Calculated properties

Crystal  Space group  Theory  Result
hafnium molybdenum nitride (HfMoN2)  Pnma  r²SCAN  Fermi-level density of states g(EF) in the presence of SOC 0.26 per eV per atom
intermetallic BaZn2Sn2  P4/nmm  r²SCAN  Fermi-level density of states g(EF) in the presence of SOC 0.25 per eV per atom
barium mercury antimonide (Ba2Hg3Sb2)  C2/m  r2SCAN+rVV10  Fermi-level density of states g(EF) in the presence of SOC 0.06 per eV per atom
strontium platinum scandium oxide (Sr2PtScO6)  Fm-3m  r²SCAN  Fermi-level density of states g(EF) in the presence of SOC 0.35 per eV per atom
Sc2MgHf  R3m  r²SCAN  Fermi-level density of states g(EF) in the presence of SOC 0.99 per eV per atom; E_coh (SOC) 3.89 eV/atom
Y8C4Bi  C2/m  r²SCAN  Fermi-level density of states g(EF) in the presence of SOC 0.43 per eV per atom
Hf2Ir2Au  P4/mbm  r²SCAN  Fermi-level density of states g(EF) in the presence of SOC 0.47 per eV per atom
rubidium calcium neptunium oxide (Rb2CaNpO6)  Fm-3m  r²SCAN  Fermi-level density of states g(EF) in the presence of SOC 0.81 per eV per atom
Hf4AlAsN2  P-6m2  r²SCAN  Fermi-level density of states g(EF) in the presence of SOC 0.30 per eV per atom
calcium lead cadmium telluride (CaPb2CdTe4)  P2/m  r2SCAN+rVV10  Fermi-level density of states g(EF) in the presence of SOC 0.01 per eV per atom
LaAg2Au2  I4/mmm  r²SCAN  Fermi-level density of states g(EF) in the presence of SOC 0.40 per eV per atom
intermetallic Mn2AgAu9  P4/mmm  r²SCAN  Fermi-level density of states g(EF) in the presence of SOC 0.36 per eV per atom
Ca4NiPt  C2/c  r²SCAN  Fermi-level density of states g(EF) in the presence of SOC 0.48 per eV per atom; E_coh (SOC) 3.39 eV/atom
intermetallic Ni2Ga2Sn  P-3m1  r²SCAN  Fermi-level density of states g(EF) in the presence of SOC 0.25 per eV per atom
manganese tin sulfide (Mn2SnS4)  Fd-3m  r²SCAN  Fermi-level density of states g(EF) in the presence of SOC 0.04 per eV per atom
intermetallic AgAu2  Pnma  r²SCAN  Fermi-level density of states g(EF) in the presence of SOC 0.27 per eV per atom